{"compound": "YRu4P3", "space_group": "P4/mmm", "method": "r2SCAN", "Y 4d projected DOS at the Fermi level (states/eV per Y atom)": 0.25, "Ru 4d projected DOS at the Fermi level (states/eV per Ru atom)": 0.78, "P 3p projected DOS at the Fermi level (states/eV per P atom)": 0.11}
{"compound": "Y2Ni3Ge", "space_group": "#166", "method": "r2SCAN", "worst-axis resistivity scaling figure of merit ρ_0 × λ [×10⁻¹⁶ Ω m²]": 15.0}
{"compound": "Au5Sb", "space_group": "#12", "method": "r2SCAN", "ε′(633 nm)": -16, "imaginary part of the dielectric function at 633 nm": 23}
{"compound": "Cu4Ag2Au5", "space_group": "#12", "method": "r2SCAN", "density of states at the Fermi level with spin-orbit coupling [per eV per atom]": 0.27}